DFT results

## gaseous P2H4, name: diphosphane
ωB97X-D3(BJ) results
Hirshfeld charge on each PH2 group: 0.00 e